Crystal  Space group  Functional  Result
InAl3O6  R3  DFT-r2SCAN  ε$_{elec}$ from r2SCAN 3.42
orthorhombic lanthanum yttrium sulfide (LaYS$_{3}$)  Ibca  DFT-HSE06  total magnetic moment per atom 0.00 μB per atom
Ba6SrCuSn8O24  Amm2  r²SCANh  atomic volume 13.8 Å3/atom
orthorhombic chromium boride (CrB)  Pnma  DFT-r2SCAN  total magnetic moment per atom 0.00 μB per atom